Calculations on the reaction RuO4 → RuO4* (between the inhibitors) at a full inhibitor layer of benzotriazole (bound by benzotriazole → C6H4N3* + ½ H2; 4.7 per nm²), less one molecule per cell, on clean Cu(111) (1.48 nm² periodic slab, gas held at 10 Pa) with transition-state theory on r2SCAN+rVV10 (remark: not checked against measurements; from a constrained structure, not a true saddle; the inhibitors move aside, over an unknown barrier; the top may be a constrained point on the way into the layer; with estimated vibrations) yield a log10 of the reverse rate constant in s⁻¹ at 250 °C of -12.3 and a log10 of the reaction probability at 250 °C of -0.2.

Calculations on the reaction C6H4N3* + H2 → benzotriazole + H* at a full inhibitor layer of benzotriazole (bound by benzotriazole + OH* → C6H4N3* + H2O; 3.6 per nm²) on OH-terminated amorphous Al2O3 (7.2 OH nm⁻²) (1.11 nm² periodic slab, gas held at 10 Pa) with transition-state theory on optB88-vdW//r2SCAN+rVV10 (remark: r2SCAN+rVV10 missed its lab check on layers' densities and losses; one patch of a glass that a learned potential made; other bonds change too; the slab has a lower form) yield a log10 of the reverse rate constant in s⁻¹ at 250 °C of 4.4, a −kB d ln k_des/d(1/T) of the gaseous product at 250 °C of 1.47 eV, a log10(k_des/s⁻¹) of the gaseous product at 250 °C of 4.0 and a log10 of the reaction probability at 250 °C of -19.8.

With transition-state theory on optB88-vdW//r2SCAN+rVV10, we obtain for the reaction MoOCl4 → MoOCl3* + Cl* at a full inhibitor layer of pyridine (bound by pyridine → C5H4N* + ½ H2; 4.6 per nm²), less one molecule per cell, on clean Mo(110) (1.54 nm² periodic slab, gas held at 10 Pa) (remark: not checked against measurements; from a constrained structure, not a true saddle; the inhibitors move aside, over an unknown barrier; with estimated vibrations) a log10 of the reverse rate constant in s⁻¹ at 400 °C of 12.0 and a log10 of the reaction probability at 400 °C of 0.0.

Calculations on the reaction [C4H9O3P]H* + HfCl4 → [C4H9O3P]HfCl3* + HCl at a full inhibitor layer of butylphosphonic acid (bound by BuPO3H2 + OH* → PC4H10O3* + H2O; 3.4 per nm²) on amorphous MoO3 with 4.1 OH per nm² (a model of molybdenum's native oxide) (1.46 nm² cell, gas at 10 Pa) with transition-state theory on ωB97M-V//r2SCAN+rVV10 (remark: not checked against measurements; a chelated product may be lower; from a constrained structure, not a true saddle; one patch of a glass that a learned potential made; with estimated vibrations) yield a log10 of the reverse rate constant in s⁻¹ at 250 °C of 9.1.

With transition-state theory on r2SCAN+rVV10, we obtain for the reaction MoCl5 → MoCl4* + Cl* at a full inhibitor layer of bis(dimethylamino)dimethylsilane (bound by SiMe2(NMe2)2 + H* → SiC4H12N* + C2H7N; 2.3 per nm²), less one molecule per cell, on m-ZrO2(-111) hydroxylated with 4.5 bridging OH nm⁻² (1.33 nm² periodic slab, gas held at 10 Pa) (remark: not checked against measurements; from a constrained structure, not a true saddle; in the adsorbed product the ligand only bridges to the surface; other bonds change too; with estimated vibrations) a log10 of the reverse rate constant in s⁻¹ at 400 °C of 7.9.

Calculations on the reaction Ru(dmbd)(CO)3 → Ru(dmbd)(CO)2* + CO* (Ru(dmbd)(CO)3 = tricarbonyl(2,3-dimethylbutadiene)ruthenium) at a full inhibitor layer of ethanol (bound by EtOH → C2H5O* + ½ H2; 6.7 per nm²), less one molecule per cell, on clean TiN(100) (1.78 nm² periodic slab, gas held at 10 Pa) with transition-state theory on r2SCAN+rVV10 (remark: not checked against measurements; with estimated vibrations) yield a log10 of the reverse rate constant in s⁻¹ at 250 °C of 5.2.

With transition-state theory on r2SCAN+rVV10, we obtain for the reaction Ru(dmpd)2 → C14H21Ru* + H* (by C-H scission; Ru(dmpd)2 = bis(2,4-dimethylpentadienyl)ruthenium) at a full inhibitor layer of acetic acid (bound by AcOH → C2H3O2* + ½ H2; 7.6 per nm²), less one molecule per cell, on clean Ru(0001) (1.57 nm² periodic slab, gas held at 10 Pa) (remark: not checked against measurements; a product has no bond to the surface, and might desorb; with estimated vibrations) a log10 of the reverse rate constant in s⁻¹ at 250 °C of 2.3.

With transition-state theory on rev-vdW-DF2//r2SCAN+rVV10, we obtain for the reaction MoF6 → MoF5* + F* at a full inhibitor layer of 3-hexyne (bound by hexyne → C6H9* + ½ H2; 3.4 per nm²) on clean W(110) (1.48 nm² periodic slab, gas held at 10 Pa) (remark: not checked against measurements; a product has no bond to the surface, and might desorb; each molecule is taken to wait as the bound ion; from a constrained structure, not a true saddle; its electronic state is in doubt; with estimated vibrations) a log10 of the reverse rate constant in s⁻¹ at 400 °C of 8.0.

With transition-state theory on r2SCAN+rVV10, we obtain for the reaction Mo(C6H6)2 → C12H11Mo* + H* (by C-H scission) on bare Co(0001) (0.84 nm² cell, gas at 10 Pa) (remark: this method missed its lab check on sticking probabilities; a higher saddle may lie on the way; crowded by its periodic images) a log10 of the reverse rate constant in s⁻¹ at 250 °C of 7.4.

Calculations on the reaction O-H* + Al(iBu)3 → O-Al(iBu)2* + isobutane (Al(iBu)3 = triisobutylaluminium) on amorphous SiO2 with 4.1 OH per nm² (1.45 nm² cell, gas at 10 Pa) with transition-state theory on r2SCAN+rVV10 (remark: this method missed its lab check on sticking probabilities; one patch of a glass that a learned potential made; the reference surface relaxed to a lower form; the slab has a lower form) yield a log10 of the reverse rate constant in s⁻¹ at 250 °C of -4.7 and a log10 of the reaction probability at 250 °C of 0.0.

With transition-state theory on r2SCAN+rVV10, we obtain for the reaction MoO2Cl2 → MoO2Cl* + Cl* on clean Pt(111) (1.07 nm² periodic slab, gas held at 10 Pa) (remark: this method missed its lab check on sticking probabilities; a higher saddle may lie on the way; a lower path may exist; its electronic state is in doubt) a log10 of the reverse rate constant in s⁻¹ at 250 °C of 9.7.

Calculations on the reaction [C4H9S]* + MoCl5 → Cl* + [C4H9S]MoCl4 at a full inhibitor layer of butanethiol (bound by BuSH + OH* → C4H9S* + H2O; 5.7 per nm²) on wurtzite CoO(0001) with 5.7 bridging OH per nm² (a model of cobalt's native oxide) (1.40 nm² cell, gas at 10 Pa) with transition-state theory on rev-vdW-DF2//r2SCAN+rVV10 (remark: not checked against measurements; a higher saddle may lie on the way; from a constrained structure, not a true saddle; in the adsorbed product the ligand only bridges to the surface; its electronic state is in doubt; other bonds change too; this method nearly closes the oxide's gap; with estimated vibrations) yield a log10 of the reverse rate constant in s⁻¹ at 400 °C of 10.1.

Calculations on the reaction EtOH → OEt* + H* (by O-H scission; EtOH = ethanol) on bare C54-phase TiSi2(001) (1.57 nm² periodic slab, gas held at 10 Pa) with transition-state theory on rev-vdW-DF2//r2SCAN+rVV10 (remark: this method missed its lab check on sticking probabilities; other bonds change too; the slab has a lower form) yield a log10 of the reverse rate constant in s⁻¹ at 250 °C of 1.8.

Calculations on the reaction O-H* + MoCl5 → O-MoCl4* + HCl at a full inhibitor layer of acetylacetone (enol) (bound by Hacac + OH* → C5H7O2* + H2O; 3.3 per nm²), less one molecule per cell, on OH-terminated amorphous HfO2 (6.7 OH nm⁻²) (1.19 nm² periodic slab, gas held at 10 Pa) with transition-state theory on HSE06-D3(BJ)//r2SCAN+rVV10 (remark: not checked against measurements; one patch of a glass that a learned potential made; with estimated vibrations) yield a log10 of the reverse rate constant in s⁻¹ at 400 °C of 5.8 and a log10 of the reaction probability at 400 °C of -0.8.

Calculations on the reaction O-H* + RuO4 → O-RuO3(OH)* on wurtzite-phase ZnO(0001) hydroxylated to a coverage of 5.6 bridge-bonded OH per nm² (1.08 nm² periodic slab, gas held at 10 Pa) with transition-state theory on rev-vdW-DF2//r2SCAN+rVV10 (remark: this method missed its lab check on sticking probabilities; a higher saddle may lie on the way; other bonds change too; the path was followed in a higher electronic state; the polar slab has an unscreened field) yield a log10 of the reverse rate constant in s⁻¹ at 250 °C of 10.5.

With transition-state theory on r2SCAN+rVV10, we obtain for the reaction pyridine → C5H5N(H)* (in which the surface's O-H bond parts, with what it took from the surface in brackets) on OH-terminated amorphous Ta2O5 (4.7 OH nm⁻²) (1.27 nm² periodic slab, gas held at 10 Pa) (remark: this method missed its lab check on sticking probabilities; from a constrained structure, not a true saddle; one patch of a glass that a learned potential made; the product isn't quite the equation's; the slab has a lower form; with estimated vibrations) a log10 of the reverse rate constant in s⁻¹ at 250 °C of 12.4.

With transition-state theory on rev-vdW-DF2//r2SCAN+rVV10, we obtain for the reaction N-H* + Hf(OiPr)4 → N-Hf(OiPr)3* + iPrOH (Hf(OiPr)4 = tetraisopropoxohafnium) at a full inhibitor layer of acetic acid (bound by AcOH + NH2* → C2H3O2* + NH3; 4.3 per nm²), less one molecule per cell, on amorphous Si3N4 with 4.3 NH2 and 4.3 NH per nm² (1.16 nm² cell, gas at 10 Pa) (remark: not checked against measurements; its edge-sharing tetrahedra may be unusually reactive; one patch of a glass that a learned potential made; the slab has a lower form; with estimated vibrations) a log10 of the reverse rate constant in s⁻¹ at 250 °C of 10.3 and a log10 of the reaction probability at 250 °C of -10.9.

With transition-state theory on optB88-vdW//r2SCAN+rVV10, we obtain for the reaction N-H* + Hf(MeCp)2Me2 → N-Hf(MeCp)2Me* + CH4 (with that N pulled off the surface in the product's settled form, so that the unit has no bond to the surface; Hf(MeCp)2Me2 = dimethylbis(methylcyclopentadienyl)hafnium) on (3 NH2 + 1 NH3) per 4 top Al atoms on AlN(0001) (1.00 nm² periodic slab, gas held at 10 Pa) (remark: r2SCAN+rVV10 missed its lab check on sticking probabilities; a product has no bond to the surface, and might desorb; the polar slab has an unscreened field; the saddle covers only part of the step) a log10 of the reverse rate constant in s⁻¹ at 250 °C of -4.5.